Computed values

PdCuGa4 in P4/mmm was studied in rev-vdW-DF2 (remark: doubtful: it includes the strain energy of another functional's geometry), where its enthalpy of formation equals -0.24 eV per atom. Within SevenNet-0 (machine-learned potential), BaNi3 intermetallic in R-3m is found to have an enthalpy of formation of 0.03 eV per atom. HfNiBi intermetallic in F-43m (+3% equibiaxial strain in (110)) was studied in PBEsol (remark: without LO-TO splitting), where its top zone-centre optical mode equals 191 1/cm. Within r2SCAN, cesium zinc indium fluoride (CsZnInF6) in P312 is found to have a mass density of 4.106 g/cm^3, a mean distance to the closest neighbouring atom of 2.154 Å, an a-axis lattice constant of 5.547 Å, a length of lattice vector c of 6.482 Å and an average In-site bond length (6 nearest neighbors) of 2.087 Å.